Computed values

LDA run on θ-MnN (space group I4/mmm) finished: density of states within about 0.4 eV of the Fermi level = 0.604 states/eV per atom, largest spin moment on one atom = 2.948 μB [measured: MnN (θ, tetragonally distorted rocksalt, I4/mmm): ordered moment = 3.3 μB (for Mn, 298 K, neutron powder diffraction)]
r2SCAN run on Zn2RuZr2 (space group No. 139) finished: density = 7.921 g/cm³, mean distance to the nearest neighbour = 2.718 Å, lattice constant a = 3.135 Å, lattice constant c = 17.67 Å, mean distance from the Zr site to its 14 nearest neighbours = 3.038 Å
PBEsol run on Sn2ZnCdSb4 (space group No. 82), at 4.5 gigapascals (remark: without LO-TO splitting) finished: highest zone-center phonon = 220 cm-1
PET-OMat-S (machine-learned potential) run on Sn2Pb3SeTe4 (space group No. 107), at 3 gigapascals (remark: without LO-TO splitting) finished: highest zone-center phonon = 127 cm-1
r2SCAN run on L21 InFeCo2 finished: magnetic moment = 1.4 μB/atom
PBEsol run on ordered Mg0.5Hg0.5S (space group No. 12) finished: theoretical band gap = 1.5 eV
rVV10 run on HfTeSe (space group C2/m) (remark: without LO-TO splitting) finished: highest zone-center phonon = 193 cm-1
r2SCAN run on AlCo3Ti2 (space group No. 166) finished: volume = 13 Å³/atom
MACE-MPA-0 (machine-learned potential) run on Ti2ZnN (space group P63/mmc), +2.4% uniaxial strain along [1-100] (remark: without LO-TO splitting) finished: highest zone-center phonon = 486 cm-1
HSE06 run on BiZn3Ca3P2H3 (space group No. 146) finished: theoretical band gap = 1.7 eV
HSE06 run on Ag2In2SeS3 (space group C2), +1% biaxial strain in the (001) plane finished: lowest optical phonon at the zone centre (negative if imaginary) = 36.54 cm⁻¹
LDA run on Ca2HfZrN4 (space group P2/m) (remark: doubtful: the gap is so narrow that the bands may be inverted) finished: electron effective mass = 0.22 m_e
PBEsol run on InAl4P5 (space group Imm2) finished: lowest optical phonon at the zone centre (negative if imaginary) = 71.74 cm⁻¹, mean electronic relative permittivity = 8.775, mean lattice thermal conductivity at 300 K = 24.18 W/(m K), mean lattice thermal conductivity at 300 K with a single isotope of each element = 24.21 W/(m K), long-wavelength refractive index (mean over directions) = 2.962
PBEsol run on Li3SbSe4 (space group No. 121) finished: lowest optical phonon at the zone centre (negative if imaginary) = 46.03 cm⁻¹
r2SCAN run on Al2MgSrGe2 (space group No. 164) finished: theoretical band gap = 0.0 eV
PBEsol run on InPd2Ta (space group No. 123) finished: formation energy = -0.4 eV/atom
r2SCAN run on NbW2 (space group No. 65) finished: volume = 16 Å³/atom
GW (G0W0@PBEsol) run on K2GeBr4 (space group C2/m) finished: theoretical smallest direct gap = 4.000 eV
LDA run on SnLiCsF6 (space group No. 149) finished: volume = 17 Å³/atom
LDA run on ordered Cd0.25Zn0.75Te (space group No. 115), (001) in-plane biaxial strain of -1.6% finished: energy relative to the unstrained cell = 2.739 meV/atom, mean in-plane stress, positive in tension = -0.950 GPa
PET-OMat-S (machine-learned potential) run on V3ZrP2 (space group No. 107) finished: shear modulus (Hill average) = 83.03 GPa, Young's modulus (Hill average) = 215.2 GPa, elastic constant C11 = 233.5 GPa, elastic constant C12 = 173.3 GPa, elastic constant C13 = 109.7 GPa, elastic constant C33 = 332.2 GPa
r²SCAN+SOC run on Ni5Ta (space group No. 189), uniaxially strained by -3% along [0001] finished: energy relative to the unstrained cell = 10.44 meV/atom, uniaxial stress, positive in tension = -9.756 GPa
r²SCAN+rVV10+SOC run on pyrochlore Lu2Ti2O7 (space group Fd-3m), -1% uniaxial strain along [001] finished: energy relative to the unstrained cell = 1.133 meV/atom, uniaxial stress, positive in tension = -3.215 GPa
EAM (force field) run on PdPtAuCu2 (space group Cm), at 2.5 GPa finished: volume = 14 Å³/atom